Computed values

According to DFT-r2SCAN, monoclinic SnHgAg2TeSe3 [Cm] has a formation energy of -0.26 eV per atom.

According to DFT-r2SCAN, the (203) surface of Ti2ZnAl [P4/mmm] has a surface energy of 1.88 J/m².

According to r2SCAN+rVV10, Ho4AlSe2 [Cmcm] has a formation energy of -1.26 eV per atom.

According to r2SCAN+rVV10, tetragonal SnIn2Se [I-42d] has a mass that the first step takes up as O2 of 5.6 %.